Simulation summary

Within DFT-HSE06, MoSi2-type AlCr2 (+2% strain along the [100] axis, no transverse cell relaxation) (remark: without LO-TO splitting) is found to have a highest-frequency Γ mode without LO–TO splitting of 430 cm-1.

Within r2SCAN+D4, monoclinic BiLaCs2S4 in P2/m is found to have a mean high-frequency relative permittivity of 5.516 and a long-wavelength refractive index n_∞ averaged over polarisation directions of 2.349.

Within SevenNet-0 (machine-learned potential), trigonal RhNaS2 in P-3m1 (uniaxial strain ∥ [11-20]: +2%) is found to have a volume of 19 Å^3/atom.

Within mBEEF, orthorhombic ordered In0.5Al0.5P0.5As0.5 in P2221 is found to have an enthalpy of formation of -0.5 eV per atom.

Within DFT (LDA), tetragonal Al2PBi in I-42d (uniaxial strain ∥ [001]: +1.5%) is found to have a calculated lowest direct band-gap energy E_dir of 0.984 eV.

Within PET-OMat-S (machine-learned potential), orthorhombic GaPdCaSr in Amm2 is found to have a bulk modulus B of 30 GPa.

tetragonal Ga2Ni4AgCo in I4/mmm was studied in DFT-HSE06, where its enthalpy of formation equals -0.2 eV per atom.

Within DFT-r2SCAN, rhombohedral ZnO in R3m is found to have a cell parameter a of 3.226 angstrom, a c lattice constant of 31.42 angstrom, a mass per unit volume of 5.725 g/cm3 and an average nearest-neighbor distance of 1.971 angstrom. When ZnO (zincite, P63mc) is measured, the density is 5.68 g/cm³ (from specific gravity).

merenskyite (PdTe2) (uniaxial strain ∥ [0001]: -1.5%) was studied in DFT-r2SCAN, where its cell parameter a equals 4.080 angstrom, its c lattice constant equals 5.179 angstrom, its mass per unit volume equals 8.042 g/cm3, its average nearest-neighbor distance equals 2.720 angstrom, its distance from tellurium to the closest atom in its first coordination shell equals 2.720 angstrom and its maximum distance from Te to its first-shell neighbors equals 2.720 angstrom. When unstrained PdTe2 (Cd(OH)2 (C6) type, P-3m1) is measured, the density is 8.33 g/cm³ (single crystal, pycnometry). When unstrained PdTe2 (Cd(OH)2 type, P-3m1) is measured, a = 4.037, c = 5.126 Å (293 K, X-ray powder diffraction).

Within WC, tetragonal Mo2LaSi2C in P4/mmm is found to have a DOS within ~0.2 eV of E_F of 0.500 states/eV per atom.

rhombohedral GaAl2Sb3 in R3 was studied in DFT-r2SCAN (remark: doubtful), where its mean high-frequency relative permittivity equals 11.31 and its long-wavelength refractive index n_∞ averaged over polarisation directions equals 3.363.

Within DFT (LDA), hexagonal CaTe in P63/mmc (uniaxial strain ∥ [1-100]: +1%) is found to have an energy difference ΔE with respect to the unstrained lattice of 0.517 meV atom⁻¹ and a uniaxial stress (tension positive) of 0.561 GPa.

Within r2SCAN+D4+SOC, Au3PSSe3 in Cm is found to have an enthalpy of formation of 0.0 eV per atom.

Within DFT-r2SCAN, orthorhombic PdCoSi2 in Pmc21 (in the unit cell of IrPdSi2) is found to have a DOS within ~0.2 eV of E_F of 0.276 states/eV per atom.

Within MGGAC, monoclinic NbMoVS6 in Cm (-1% (001) biaxial strain) is found to have a DOS within ~0.2 eV of E_F of 0.297 states/eV per atom.

cubic GaFe in Pm-3m was studied in PBEsol+DMFT (remark: doubtful: the result may owe much to the strain of another method's geometry), where its largest screened d-shell local moment in the paramagnetic phase equals 0.928 μ_B, its maximum instantaneous local moment of a d shell equals 1.939 μ_B and its quasiparticle mass enhancement factor m*/m_b equals 2.103.

Within DFT-r2SCAN, orthorhombic AlNi in Pmmn is found to have an enthalpy of formation of -0.6 eV per atom. In experiments on AlNi (CsCl type, Pm-3m), the formation enthalpy is -28.3 kcal/mol (298 K).

Within DFT-r2SCAN, triclinic In2ZnS2Se2 in P1 (at 4 gigapascals) is found to have a lowest zone-center optical phonon frequency (negative if imaginary) of 72.92 cm-1.

Within rVV10, orthorhombic TiSSe in Pmn21 is found to have a lowest zone-center optical phonon frequency (negative if imaginary) of -36.90 cm-1.

tetragonal CuAu5 in P4/mmm was studied in r2SCAN+D4+SOC, where its DOS within ~0.2 eV of E_F equals 0.262 states/eV per atom.

Within DFT-r2SCAN, tetragonal Y2AgAsTe2 in I-4m2 (in the unit cell of AgIn2AsTe2) (remark: without LO-TO splitting) is found to have a highest-frequency Γ mode without LO–TO splitting of 236 cm-1.

Within DFT-r2SCAN, orthorhombic TaGaO4 in Cmmm is found to have a hole effective mass m_h* harmonically averaged over directions of 1.735 m_0.

orthorhombic LaSbS2F2 in Pmn21 was studied in DFT-r2SCAN, where its cell parameter a equals 3.966 angstrom, its b equals 6.963 angstrom, its c lattice constant equals 8.654 angstrom, its mass per unit volume equals 5.042 g/cm3, its average nearest-neighbor distance equals 2.434 angstrom and its distance from lanthanum to the closest atom in its first coordination shell equals 2.371 angstrom.

Within RPA@r2SCAN, cubic PtSnGe in F-43m is found to have an enthalpy of formation of -0.3 eV per atom.